First-principles data

AcOsH5 (Cmcm) / HSE / calculated lowest direct bandgap: 2.64 eV / calculated band gap in the presence of spin-orbit coupling: 2.43 eV / calculated lowest direct bandgap including spin-orbit interaction: 2.53 eV
Ag2MgSiTe4 (I-42m) / GW (G₀W₀@r2SCAN) / calculated lowest direct bandgap: 1.64 eV / quasiparticle weight at the valence band maximum: 0.77 / quasiparticle renormalization factor Z at the CBM: 0.78 / calculated band gap in the presence of spin-orbit coupling: 1.45 eV / calculated lowest direct bandgap including spin-orbit interaction: 1.45 eV
Ce2GeAt2 (P-3m1) / HSE / calculated lowest direct bandgap: 0.73 eV
Zn₃InGaO₆ (No. 8) / r²SCAN / calculated lowest direct bandgap: 1.54 eV
brownmillerite-type Sr₂MnGaO₅ / GW (G₀W₀@r2SCAN) / calculated lowest direct bandgap: 3.02 eV / calculated band gap in the presence of spin-orbit coupling: 2.78 eV / quasiparticle weight at the valence band maximum: 0.72 / quasiparticle renormalization factor Z at the CBM: 0.70
LaGaIrO₆ (No. 163) / HSE / calculated lowest direct bandgap: 1.99 eV
CrAmO₆ (No. 5) / HSE / calculated lowest direct bandgap: 2.52 eV
AlPS₄ (No. 23) / HSE / calculated lowest direct bandgap: 3.75 eV / calculated band gap in the presence of spin-orbit coupling: 3.55 eV